DFT results

(10-14)-oriented Mg2SeS surface (space group R-3m), Mg2SeS termination above Mg2SeS | DFT-r2SCAN | scalar surface stress ½ Tr f (positive if tensile): 1.6 N/m
(110)-oriented zincblende MnSe surface, MnSe termination above MnSe | DFT-r2SCAN | surface energy γ: 0.52 J/m^2
ScBiSr2O6 (space group P2_1/c), vacant bismuth site | r²SCAN with HSE06 band edges | zero-phonon line (ZPL) for electron capture at q = 0: 1.96 eV | Franck–Condon shift for electron capture at charge 0: 0.75 eV | average phonon energy for electron capture in charge state 0: 69 meV | lower limit of the Huang-Rhys parameter for electron capture at q = 0: 10.8 | classical barrier for nonradiative electron capture in the 0 charge state: 0.49 eV | E_em (radiative e⁻ capture, initial charge 0): 1.21 eV
alpha-quartz GeO2, hafnium–yttrium defect pair (Hf_{Ge}–Y_{Ge}) | DFT-HSE06 (remark: the host may rearrange around Hf_Ge–Y_Ge(+1); a lower state of Hf_Ge–Y_Ge(+1) may be missing; the host may rearrange around Hf_Ge–Y_Ge(+2)) | transition level ε(2+/+) measured from the VBM: 0.59 eV | transition level ε(2+/+) measured down from the CBM: 4.88 eV
AlYF6 (space group Fm-3m), vacant fluorine site | DD-RSH-CAM (remark: further charges may be stable) | transition level ε(+/0) measured from the VBM: 10.82 eV | transition level ε(+/0) measured down from the CBM: 3.64 eV | transition level ε(0/-) measured from the VBM: 11.97 eV | transition level ε(0/-) measured down from the CBM: 2.49 eV
(101)-oriented Bi2Pd2Sr surface (space group P4/nmm), PdBi termination above PdBi and Sr | r²SCAN+rVV10 | outward shift δz of outer Bi atoms with respect to mid-slab: 0.13 angstrom | outward shift δz of outer Pd atoms with respect to mid-slab: -0.17 angstrom
YbAl2Ge2 (space group P-3m1) | DFT-r2SCAN | formation energy: -0.50 eV atom⁻¹
(116)-oriented In2AgAsTe2 surface (space group I-4m2), In2AgAsTe2 termination above In2AgAsTe2 | r²SCAN+rVV10 | scalar surface stress ½ Tr f (positive if tensile): 0.6 N/m
β-Ga2O3 (space group C2/m), carbon–sulfur defect pair (C_{O}–S_{O}) | DFT-HSE06 (remark: the host may rearrange around C_O(+2)) | pairing energy (positive = bound) for (C_{O}-S_{O})•• from C_{O}•• + S_{O}×: 0.57 eV
(0001)-oriented In3ZnPd2La3 surface (space group P-62m), La3Zn termination above Pd2In3 and, on the other side, Pd2In3 termination above La3Zn | DFT-r2SCAN | averaged surface energy E_surf: 1.18 J/m^2 | isotropic part of the mean tensile surface stress: 0.8 N/m
cubic Y2O3 (space group Ia-3), Ge on Y's site next to a vacancy of Y | DFT-HSE06 (remark: Ge_Y–v_Y(-4) may not be converged) | transition level ε(2-/4-) measured from the VBM: 4.53 eV | transition level ε(2-/4-) measured down from the CBM: 1.13 eV
Cu3Sb0.625As0.375S4 (space group I-42m), disordered solid solution | DFT-HSE06 | theoretical E_gap: 0.54 eV